Simulation summary

* tetragonal Si2BAs (I-42d, tetragonal), at a temperature of 600 K: r²SCAN frequency below which heat is carried in 100 nm grains (50%) 124 cm-1, frequency below which heat is carried in 100 nm grains (90%) 257 cm-1